Calculated properties

At the r2SCAN meta-GGA level, the (211) surface of LaCu2O4 in I41/a (ending in Cu over O, from the bulk band edges) shows an ionization potential of 4.76 eV.
According to r2SCAN meta-GGA, the (10-1) surface of Ca2ZrTiN4 in P2/m (ending in N over CaZr, from the bulk band edges) has an ionization potential of 3.04 eV.
At the HSE06 hybrid DFT level, the (110) surface of Sr3CuIrO6 in C2/c (ending in SrO over O, from the bulk band edges) shows an ionization potential of 4.20 eV.
At the r²SCAN+rVV10 level, the (011) surface of C2H8Br3CuNO in P-1, No. 2 (2 H termination above 2 H and C, from the bulk band edges) shows an ionization potential of 5.73 eV.
At the HSE06 hybrid DFT level, the (001) surface of silver manganese phosphate in P-1, No. 2 (O termination above P, from the bulk band edges) shows an ionization potential of 7.34 eV.
According to HSE06 hybrid DFT, the (10-11) surface of CaAl2As2O7 in R32 (ending in half a plane of Ca over O, from the bulk band edges) has an ionization potential of 6.32 eV.
According to r2SCAN meta-GGA, the (001) surface of BeCdGe2P4 in I-4 (ending in half a plane of CdGe over 2 P, from the bulk band edges) has an ionization potential of 4.57 eV.
According to r²SCAN+U, the (10-10) surface of BaNiF6 in R-3m (ending in F (out of 3 F) over 2 F (out of 3 F) and BaNi, from the bulk band edges) has an ionization potential of 9.49 eV.
At the HSE06 hybrid DFT level, the (001) surface of C14H12CdN8S2 in P-1, No. 2 (S termination above C, from the bulk band edges) shows an ionization potential of 7.50 eV.
At the HSE06 hybrid DFT level, the (100) surface of matlockite-type barium fluorochloride in P4/nmm, No. 129 (a half-occupied layer of BaClF termination above BaClF, from the bulk band edges) shows an ionization potential of 7.25 eV.
According to HSE06 hybrid DFT, the (100) surface of Cd3ZnSe4 in P-43m, No. 215 (a half-occupied layer of Cd termination above 2 Se, from the bulk band edges) has an ionization potential of 5.90 eV.
According to r²SCAN+U, the (01-12) surface of chromium(III) fluoride in R-3c, No. 167 (a half-occupied layer of F termination above F and Cr, from the bulk band edges) has an ionization potential of 9.37 eV.